First-principles data

DFT-PBEsol gives Ag3In3Bi2 (space group Pm) (at 4.5 GPa) a density of states within about 0.2 eV of the Fermi level of 0.363 states/eV per atom.

DFT-PBEsol gives Na₂Hf₃Cl₈ (space group #160) (biaxially strained by +4.5% in the (112̄0) plane, cell otherwise fixed) an energy relative to the unstrained cell of 18.53 meV/atom and a mean in-plane stress, positive in tension of 2.843 GPa.

DFT-PBE predicts that MgMnOS (space group Cm) has a theoretical band gap of 0.43 eV.

MACE-MPA-0 (machine-learned potential) gives Co₃Pd₃Sn₂ (space group #160) an elastic constant C11 of 190.3 GPa, an elastic constant C12 of 163.1 GPa, an elastic constant C13 of 101.6 GPa, an elastic constant C33 of 212.0 GPa and an elastic constant C44 of 10.96 GPa.

DFT-PBE predicts that TiTa (space group #166) has a density of states within about 0.2 eV of the Fermi level of 1.488 states/eV per atom and a mean Fermi velocity of 4.180 10⁵ m/s.

HSE06@PBE gives ordered Hg₂Sn₀.₅Ge₀.₅Se₄ (space group #5) (uniaxial strain ∥ [010]: +3.6%, transverse dimensions constant) a theoretical band gap of 0.99 eV.

DFT-r2SCAN gives Ni₄AuCuSn₂ (space group #166) (remark: doubtful: it includes the strain energy of another functional's geometry) a formation energy of -0.09 eV per atom.

PW91 gives ordered WReS₂.₅Se₁.₅ (space group #156) a theoretical band gap of 0.00 eV.